Computed values

We ran r2SCAN+rVV10 on Sb_5 cluster on monolayer WSe2 (lowest-energy 3D or upright configuration) and found that its shortest Sb-Sb bond length in the cluster is 2.81 Å, its closest contact with a surface Se atom is 3.58 Å, its net atomic charge summed over the cluster, Bader method is 0.11 e, its cluster-projected net spin moment, Hirshfeld scheme is 0.9 μ_B and its cluster/support interaction energy with the isolated cluster kept at its adsorbed geometry (positive for attraction) is 0.76 eV.
We ran r2SCAN+rVV10 on a 6-atom Sb cluster on graphene (lowest heaped or upright form) and found that its shortest Sb-Sb bond length in the cluster is 2.86 Å, its closest contact with a surface C atom is 3.64 Å, its net atomic charge summed over the cluster, Bader method is 0.05 e, its cluster-projected net spin moment, Hirshfeld scheme is 0.0 μ_B and its cluster/support interaction energy with the isolated cluster kept at its adsorbed geometry (positive for attraction) is 0.70 eV.
We ran PBEsol on an adsorbed antimony cluster of 5 atoms on the clean Ti-terminated TiN(111) surface (lowest-energy 2D structure, lying flat) (remark: includes a change of the slab's own moment; the slab's magnetism may be an artefact) and found that its shortest Sb-Sb bond length in the cluster is 3.11 Å, its closest contact with a surface Ti atom is 2.68 Å, its net atomic charge summed over the cluster, Bader method is -3.27 e, its cluster-projected net spin moment, Hirshfeld scheme is 0.0 μ_B and its cluster/support interaction energy with the isolated cluster kept at its adsorbed geometry (positive for attraction) is 19.28 eV.
We ran PBEsol on a 6-atom Sb cluster on Ti(0001) (lowest flat-lying form) (remark: the program warned about an electronic state; the slab's magnetism may be an artefact) and found that its shortest Sb-Sb bond length in the cluster is 2.97 Å, its closest contact with a surface Ti atom is 2.63 Å, its cluster-projected net spin moment, Hirshfeld scheme is 0.0 μ_B and its cluster/support interaction energy with the isolated cluster kept at its adsorbed geometry (positive for attraction) is 20.44 eV.
When 6-atom Sb nucleus on a Ru(0001) substrate (lowest-energy 3D or upright configuration) is calculated with r2SCAN+rVV10, the shortest Sb-Sb bond length in the cluster is 2.97 Å, the closest contact with a surface Ru atom is 2.59 Å, the net atomic charge summed over the cluster, Bader method is 0.89 e, the cluster-projected net spin moment, Hirshfeld scheme is 0.0 μ_B and the cluster/support interaction energy with the isolated cluster kept at its adsorbed geometry (positive for attraction) is 15.60 eV.
We ran r2SCAN+rVV10 on a 4-atom Sb cluster on bare GaN(10-10) (lowest heaped or upright form) and found that its shortest Sb-Sb bond length in the cluster is 2.78 Å, its closest contact with a surface N atom is 2.10 Å, its net atomic charge summed over the cluster, Bader method is 0.73 e, its cluster-projected net spin moment, Hirshfeld scheme is 0.0 μ_B and its cluster/support interaction energy with the isolated cluster kept at its adsorbed geometry (positive for attraction) is 5.86 eV.
When a 3-atom Sb cluster on CH3-terminated Si(111), with one CH3 per top-layer Si atom (lowest-energy 2D structure, lying flat) is calculated with r2SCAN+rVV10 (remark: may include a change of the surface itself), the shortest Sb-Sb bond length in the cluster is 2.70 Å, the closest contact with a surface H atom is 3.21 Å, the net atomic charge summed over the cluster, Bader method is 0.03 e, the cluster-projected net spin moment, Hirshfeld scheme is 0.9 μ_B and the cluster/support interaction energy with the isolated cluster kept at its adsorbed geometry (positive for attraction) is 0.39 eV.
We ran r2SCAN+rVV10 on 4-atom antimony nucleus on α-cristobalite SiO2(101) bearing 4.9 single (non-geminal) silanols per nm² (lowest-energy 3D or upright configuration) and found that its shortest Sb-Sb bond length in the cluster is 2.81 Å, its closest contact with a surface H atom is 2.94 Å, its net atomic charge summed over the cluster, Bader method is 0.09 e, its cluster-projected net spin moment, Hirshfeld scheme is 0.0 μ_B and its cluster/support interaction energy with the isolated cluster kept at its adsorbed geometry (positive for attraction) is 0.51 eV.
We ran PBEsol on a 3-atom antimony nucleus on the clean distorted cubic TaN(100) surface (lowest-energy 2D structure, lying flat) (remark: a soft, vacancy-free slab, unlike the real crystal) and found that its shortest Sb-Sb bond length in the cluster is 2.80 Å, its closest contact with a surface Ta atom is 2.89 Å, its net atomic charge summed over the cluster, Bader method is -0.63 e, its cluster-projected net spin moment, Hirshfeld scheme is 0.0 μ_B and its cluster/support interaction energy with the isolated cluster kept at its adsorbed geometry (positive for attraction) is 4.69 eV.
When a 6-atom Sb cluster on monolayer MoS2 (lowest flat-lying form) is calculated with r2SCAN+rVV10 (remark: the flat form isn't level), the shortest Sb-Sb bond length in the cluster is 2.66 Å, the closest contact with a surface S atom is 3.31 Å, the net atomic charge summed over the cluster, Bader method is 0.25 e, the cluster-projected net spin moment, Hirshfeld scheme is 0.2 μ_B and the cluster/support interaction energy with the isolated cluster kept at its adsorbed geometry (positive for attraction) is 1.09 eV.
We ran r2SCAN+rVV10 on a 4-atom Sb cluster on bare α-Al2O3(0001) (lowest heaped or upright form) and found that its shortest Sb-Sb bond length in the cluster is 2.81 Å, its closest contact with a surface Al atom is 3.04 Å, its net atomic charge summed over the cluster, Bader method is 0.09 e, its cluster-projected net spin moment, Hirshfeld scheme is 0.0 μ_B and its cluster/support interaction energy with the isolated cluster kept at its adsorbed geometry (positive for attraction) is 1.07 eV.
We ran r2SCAN+rVV10 on a 2-atom Sb cluster on single-layer hexagonal BN (lowest-energy 2D structure, lying flat) and found that its shortest Sb-Sb bond length in the cluster is 2.48 Å, its closest contact with a surface N atom is 3.63 Å, its net atomic charge summed over the cluster, Bader method is 0.03 e, its cluster-projected net spin moment, Hirshfeld scheme is 0.0 μ_B and its cluster/support interaction energy with the isolated cluster kept at its adsorbed geometry (positive for attraction) is 0.32 eV.
We ran r2SCAN+rVV10 on the clean m-HfO2(-111) surface with an adsorbed Sb_3 cluster (lowest-energy 3D or upright configuration) (remark: the heaped form may be barely stable, or a saddle) and found that its shortest Sb-Sb bond length in the cluster is 2.76 Å, its closest contact with a surface O atom is 2.25 Å, its net atomic charge summed over the cluster, Bader method is 0.09 e, its cluster-projected net spin moment, Hirshfeld scheme is 0.9 μ_B and its cluster/support interaction energy with the isolated cluster kept at its adsorbed geometry (positive for attraction) is 1.08 eV.